{"compound": "wurtzite AlN co-doped with Zn (12.5% of cation sites) and Hf (12.5% of cation sites)", "system": "cell and ions relaxed to zero stress, single Al36Zn6Hf6N48 SQS cell", "method": "LDA", "open-circuit LA velocity along c, v_L^D [km/s]": 7.91}
{"compound": "w-GaN with 18.8% Zr and 6.25% compensating vacancies on the cation sublattice", "system": "cell and ions relaxed to zero stress, single Ga36Zr9N48 SQS cell", "method": "LDA", "remark": "not checked against measurements", "open-circuit LA velocity along c, v_L^D [km/s]": 7.07}
{"compound": "wurtzite Al0.75Sc0.25N with Y on 16.7% of the cation sites", "system": "(0001) film at +2% biaxial strain, one quasi-random Al28Sc12Y8N48 cell", "method": "r2SCAN", "remark": "not checked against measurements", "open-circuit LA velocity along c, v_L^D [km/s]": 7.92}
{"compound": "wurtzite GaN with Ca on 8.33% of the cation sites and Si on 8.33% of the cation sites", "system": "(0001) film at -2% biaxial strain, one quasi-random Ga40Ca4Si4N48 cell", "method": "LDA", "remark": "not checked against measurements", "open-circuit LA velocity along c, v_L^D [km/s]": 8.15}
{"compound": "wurtzite GaN with Zn on 4.17% of the cation sites and Si on 4.17% of the cation sites", "system": "stress-free, one quasi-random Ga44Zn2Si2N48 cell", "method": "LDA", "remark": "not checked against measurements", "open-circuit LA velocity along c, v_L^D [km/s]": 8.20}
{"compound": "Y-doped wurtzite GaN with Y on 16.7% of cation sites", "system": "(0001) film, ε_xx = ε_yy = -1%, single SQS cell (Ga40Y8N48)", "method": "PBEsol", "remark": "not checked against measurements", "open-circuit LA velocity along c, v_L^D [km/s]": 7.05}
{"compound": "wurtzite AlN co-doped with 4.17% C and 4.17% O on the anion sublattice", "system": "Al48C2N44O2 supercell, cell shape and volume relaxed to zero stress", "method": "LDA", "open-circuit LA velocity along c, v_L^D [km/s]": 10.78}
{"compound": "Y-doped wurtzite Ga0.75Sc0.25N with Y on 4.17% of cation sites", "system": "cell and ions relaxed to zero stress, single Ga34Sc12Y2N48 SQS cell", "method": "HSE06", "remark": "not checked against measurements", "open-circuit LA velocity along c, v_L^D [km/s]": 7.18}
{"compound": "wurtzite Al0.67Sc0.33N co-doped with Ca (2.08% of cation sites) and Ti (2.08% of cation sites)", "system": "cell and ions relaxed to zero stress, single Al30Sc16TiCaN48 SQS cell", "method": "HSE06", "open-circuit LA velocity along c, v_L^D [km/s]": 8.65}
{"compound": "wurtzite Al0.83Sc0.17N with Ga on 8.33% of the cation sites", "system": "stress-free, one quasi-random Al36Sc8Ga4N48 cell", "method": "r2SCAN", "open-circuit LA velocity along c, v_L^D [km/s]": 9.57}
{"compound": "wurtzite AlN co-doped with Zn (16.7% of cation sites) and Si (16.7% of cation sites)", "system": "(0001) film, ε_xx = ε_yy = +2%, single SQS cell (Al32Zn8Si8N48)", "method": "LDA", "remark": "not checked against measurements", "open-circuit LA velocity along c, v_L^D [km/s]": 9.77}
{"compound": "In-doped wurtzite AlN with In on 8.33% of cation sites", "system": "(0001) film, ε_xx = ε_yy = +1%, single SQS cell (Al44In4N48)", "method": "LDA", "remark": "not checked against measurements", "open-circuit LA velocity along c, v_L^D [km/s]": 9.92}
{"compound": "hexagonal wurtzite ZnO containing magnesium on 25% of cation sites, arranged as whole columns along [0001]", "system": "Zn36Mg12O48 supercell, cell shape and volume relaxed to zero stress", "method": "LDA", "remark": "not checked against measurements", "open-circuit LA velocity along c, v_L^D [km/s]": 6.81}
{"compound": "wurtzite AlN doped with B (16.7% of all cation sites), with the dopants filling adjacent c-planes in sequence", "system": "Al40B8N48 supercell, cell shape and volume relaxed to zero stress", "method": "r2SCAN", "open-circuit LA velocity along c, v_L^D [km/s]": 11.54}
{"compound": "wurtzite AlN co-doped with Ca (16.7% of cation sites) and Hf (16.7% of cation sites)", "system": "(0001) film, ε_xx = ε_yy = -3%, single SQS cell (Al32Ca8Hf8N48)", "method": "PBEsol", "remark": "not checked against measurements", "open-circuit LA velocity along c, v_L^D [km/s]": 7.65}
{"compound": "wurtzite AlN co-doped with Mg (16.7% of cation sites) and Zr (16.7% of cation sites)", "system": "(0001) film, ε_xx = ε_yy = +2%, single SQS cell (Al32Mg8Zr8N48)", "method": "LDA", "remark": "not checked against measurements", "open-circuit LA velocity along c, v_L^D [km/s]": 8.17}
{"compound": "wurtzite AlN co-doped with Ca (16.7% of cation sites) and Sn (16.7% of cation sites)", "system": "cell and ions relaxed to zero stress, single Al32Ca8Sn8N48 SQS cell", "method": "r2SCAN", "open-circuit LA velocity along c, v_L^D [km/s]": 8.42}
{"compound": "wurtzite AlN co-doped with Zn (8.33% of cation sites) and Ta (4.17% of cation sites)", "system": "cell and ions relaxed to zero stress, single Al42Zn4Ta2N48 SQS cell", "method": "PBEsol", "open-circuit LA velocity along c, v_L^D [km/s]": 9.42}
{"compound": "wurtzite ZnO with Be on 50% of the cation sites", "system": "stress-free, one quasi-random Zn24Be24O48 cell", "method": "r2SCAN", "remark": "not checked against measurements", "open-circuit LA velocity along c, v_L^D [km/s]": 7.46}
{"compound": "Lu-doped wurtzite GaN with Lu on 8.33% of cation sites", "system": "(0001) film, ε_xx = ε_yy = -3%, single SQS cell (Ga44Lu4N48)", "method": "LDA", "remark": "not checked against measurements", "open-circuit LA velocity along c, v_L^D [km/s]": 7.72}
{"compound": "In-doped wurtzite GaN with In on 16.7% of cation sites", "system": "cell and ions relaxed to zero stress, single Ga40In8N48 SQS cell", "method": "PBEsol", "remark": "not checked against measurements", "open-circuit LA velocity along c, v_L^D [km/s]": 7.45}
{"compound": "Ga-doped wurtzite Al0.83Sc0.17N with Ga on 50% of cation sites", "system": "cell and ions relaxed to zero stress, single Ga24Al16Sc8N48 SQS cell", "method": "LDA", "open-circuit LA velocity along c, v_L^D [km/s]": 8.22}
{"compound": "w-AlN:(Si,C) with Si substituting 8.33% of cations and C substituting 8.33% of anions", "system": "cell and ions relaxed to zero stress, single Al44Si4C4N44 SQS cell", "method": "r2SCAN", "open-circuit LA velocity along c, v_L^D [km/s]": 11.18}
{"compound": "wurtzite AlN with Mg on 8.33% of the cation sites and Hf on 8.33% of the cation sites", "system": "stress-free, one quasi-random Al40Mg4Hf4N48 cell", "method": "r2SCAN", "open-circuit LA velocity along c, v_L^D [km/s]": 9.17}